Simulation summary

Hf₃SSe₄Te (P3m1)
functional: r2SCAN+D3(BJ)
D(E) averaged from about 0.2 eV below to about 0.2 eV above E_F: 0.149 states/eV per atom

TiMoS₃Se (P3m1), +2.25% [112̄0] uniaxial strain
functional: BEEF-vdW
D(E) averaged from about 0.2 eV below to about 0.2 eV above E_F: 0.382 states/eV per atom
E_strain: 4.070 meV per atom
tension-positive uniaxial stress: 2.874 GPa

NbTi₃C₄ (Cmmm)
functional: HISS
D(E) averaged from about 0.2 eV below to about 0.2 eV above E_F: 0.148 states/eV per atom

Hf₂PdCu₃ (P4mm)
functional: r2SCAN
D(E) averaged from about 0.2 eV below to about 0.2 eV above E_F: 0.398 states/eV per atom
polarization-averaged intraband plasma energy: 3.268 eV
basal-plane Drude plasma energy ħω_p: 3.797 eV
intraband plasma frequency ω_p (E ∥ c): 1.794 eV
ρ_0λ averaged over transport directions: 21.59 10⁻¹⁶ Ω m²
(ρλ)_ab: 15.59 10⁻¹⁶ Ω m²

MgSi2 (R-3m)
functional: MS1
D(E) averaged from about 0.2 eV below to about 0.2 eV above E_F: 0.235 states/eV per atom
mean Fermi speed: 7.861 10⁵ m/s

L12 MnPt₃ (Pm3̄m), (111)-plane biaxial strain: +1%
functional: PBEsol+SOC
D(E) averaged from about 0.2 eV below to about 0.2 eV above E_F: 0.868 states/eV per atom
maximum spin magnetic moment on a single atom: 3.726 μB
magnitude of the largest atomic orbital magnetic moment: 0.014 μB
experiment: unstrained MnPt3 (Pm-3m): ordered moment = 3.72 μB (for Mn, Mn site, incompletely ordered alloy, polarized neutron diffraction)

CsCl-type PdAl, ε_biax = +2.4% in the (001) plane, all other strains zero
functional: SG4
D(E) averaged from about 0.2 eV below to about 0.2 eV above E_F: 0.328 states/eV per atom
mean Fermi speed: 10.24 10⁵ m/s
E_strain: 16.38 meV per atom
mean biaxial stress (tension positive): 7.503 GPa

NbW2S4Te2 (Cm), at 4.5 GPa
functional: HISS
D(E) averaged from about 0.2 eV below to about 0.2 eV above E_F: 0.268 states/eV per atom

WCuAl (Imma), lattice fixed to that of TaCuAl
functional: optB88-vdW
D(E) averaged from about 0.2 eV below to about 0.2 eV above E_F: 0.353 states/eV per atom

Hf₃SSeTe₄ (P3m1)
functional: LDA (VWN)
D(E) averaged from about 0.2 eV below to about 0.2 eV above E_F: 0.224 states/eV per atom

Sn₃Se₄Te₂ (P3̄m1), lattice fixed to that of Pt₃Se₄Te₂
functional: rVV10
D(E) averaged from about 0.2 eV below to about 0.2 eV above E_F: 0.424 states/eV per atom

D019 La₃Al
functional: PBEsol
D(E) averaged from about 0.2 eV below to about 0.2 eV above E_F: 1.172 states/eV per atom

Nb₂InC (niobium indium carbide) (R3m)
functional: HSE06
D(E) averaged from about 0.2 eV below to about 0.2 eV above E_F: 0.353 states/eV per atom
mean Fermi speed: 5.469 10⁵ m/s

Os₂B₃ (P6₃/mmc)
functional: r2SCAN
D(E) averaged from about 0.2 eV below to about 0.2 eV above E_F: 0.174 states/eV per atom
modulus of rigidity (Hill average): 219.2 GPa
aggregate Young's modulus Y (VRH): 546.7 GPa
c11: 568.8 GPa
c12: 205.7 GPa
c13: 206.9 GPa

Ti4CdAg (P4/mmm)
functional: HISS
D(E) averaged from about 0.2 eV below to about 0.2 eV above E_F: 0.399 states/eV per atom

Ga2TeSe (R-3m), +4.5% shear strain between [11-20] and [1-100]
functional: PBEsol
D(E) averaged from about 0.2 eV below to about 0.2 eV above E_F: 0.398 states/eV per atom
mean Fermi speed: 9.429 10⁵ m/s
E_strain: 4.010 meV per atom
shear stress component: 1.185 GPa